{"formula": "RbLiGeF₆", "sg": "P312, #149", "xc": "PET-MAD-S 1.6 (machine-learned potential)", "shear modulus (Hill average) [GPa]": 15.17, "Young's modulus (Hill average) [GPa]": 39.17, "elastic constant C11 [GPa]": 53.34, "elastic constant C12 [GPa]": 20.59, "elastic constant C13 [GPa]": 19.45, "elastic constant C33 [GPa]": 55.72}
{"formula": "hafnium nickel silicide Hf₂NiSi₃", "sg": "Fmmm, #69", "xc": "MACE-MPA-0 (machine-learned potential)", "shear modulus (Hill average) [GPa]": 82.24, "Young's modulus (Hill average) [GPa]": 207.9, "Poisson's ratio (Hill average)": 0.264, "longitudinal speed of sound in a polycrystal [km/s]": 5.379, "transverse speed of sound in a polycrystal [km/s]": 3.047, "elastic Debye temperature [K]": 403.6}
{"formula": "SnO2", "sg": "I-42d", "xc": "MACE-MPA-0 (machine-learned potential)", "shear modulus (Hill average) [GPa]": 9.32, "Young's modulus (Hill average) [GPa]": 24.53, "elastic constant C11 [GPa]": 43.90, "elastic constant C12 [GPa]": 5.40, "elastic constant C13 [GPa]": 18.63, "elastic constant C33 [GPa]": 26.89, "measured": "SnO2 (P42/mnm): shear modulus 98 GPa (polycrystal, 293 K), Young's modulus 263 GPa (298 K)"}
{"formula": "calcium ruthenium silver oxide Ca₂RuAgO₆", "sg": "R3, #146", "xc": "MACE-MPA-0 (machine-learned potential)", "shear modulus (Hill average) [GPa]": 23.13, "Young's modulus (Hill average) [GPa]": 60.14, "elastic constant C11 [GPa]": 121.8, "elastic constant C12 [GPa]": 73.99, "elastic constant C13 [GPa]": 25.78, "elastic constant C33 [GPa]": 43.97}
{"formula": "iron indium sulfide Fe₂InS₂", "sg": "I4/mmm, #139", "xc": "PET-OMat-S (machine-learned potential)", "shear modulus (Hill average) [GPa]": 16.11, "Young's modulus (Hill average) [GPa]": 43.48, "elastic constant C11 [GPa]": 118.4, "elastic constant C12 [GPa]": 75.82, "elastic constant C13 [GPa]": 36.51, "elastic constant C33 [GPa]": 33.53}
{"formula": "niobium chromium aluminum carbide Nb₃CrAl₂C₂", "sg": "P3m1, #156", "xc": "PET-OMat-S (machine-learned potential)", "shear modulus (Hill average) [GPa]": 104.3, "Young's modulus (Hill average) [GPa]": 257.0, "elastic constant C11 [GPa]": 289.1, "elastic constant C12 [GPa]": 82.52, "elastic constant C13 [GPa]": 109.7, "elastic constant C33 [GPa]": 254.6}
{"formula": "silver titanium selenide Ag₂TiSe₃", "sg": "Cmc2₁, #36", "xc": "MACE-MPA-0 (machine-learned potential)", "shear modulus (Hill average) [GPa]": 9.74, "Young's modulus (Hill average) [GPa]": 26.64, "Poisson's ratio (Hill average)": 0.368, "longitudinal speed of sound in a polycrystal [km/s]": 3.024, "transverse speed of sound in a polycrystal [km/s]": 1.382, "elastic Debye temperature [K]": 154.2}
{"formula": "Mg3Sn3Se2Te4", "sg": "C2/m", "xc": "PET-MAD-S 1.6 (machine-learned potential)", "shear modulus (Hill average) [GPa]": 22.32, "Young's modulus (Hill average) [GPa]": 56.06, "Poisson's ratio (Hill average)": 0.256, "longitudinal speed of sound in a polycrystal [km/s]": 3.536, "transverse speed of sound in a polycrystal [km/s]": 2.025, "elastic Debye temperature [K]": 220.8}
{"formula": "SrAsP₂", "sg": "P1̄, #2", "xc": "DFT-PBEsol", "shear modulus (Hill average) [GPa]": 27.19, "Young's modulus (Hill average) [GPa]": 68.90, "Poisson's ratio (Hill average)": 0.267, "longitudinal speed of sound in a polycrystal [km/s]": 4.572, "transverse speed of sound in a polycrystal [km/s]": 2.578}
{"formula": "vanadium titanium zirconium nitride VTi₅ZrN₇", "sg": "R3m, #160", "xc": "SevenNet-l3i5 (machine-learned potential)", "shear modulus (Hill average) [GPa]": 119.4, "Young's modulus (Hill average) [GPa]": 314.6, "elastic constant C11 [GPa]": 436.6, "elastic constant C12 [GPa]": 212.3, "elastic constant C13 [GPa]": 214.5, "elastic constant C33 [GPa]": 419.4}
{"formula": "cesium potassium sodium phosphide CsKNaP", "sg": "P3̄m1, #164", "xc": "DFT-PBEsol", "shear modulus (Hill average) [GPa]": 7.25, "Young's modulus (Hill average) [GPa]": 17.61, "elastic constant C11 [GPa]": 33.37, "elastic constant C12 [GPa]": 11.17, "elastic constant C13 [GPa]": 8.20}
{"formula": "NiZrGeAs", "sg": "P4/nmm", "xc": "PET-OMat-S (machine-learned potential)", "shear modulus (Hill average) [GPa]": 80.52, "Young's modulus (Hill average) [GPa]": 199.3, "elastic constant C11 [GPa]": 230.3, "elastic constant C12 [GPa]": 79.49, "elastic constant C13 [GPa]": 79.08, "elastic constant C33 [GPa]": 204.5}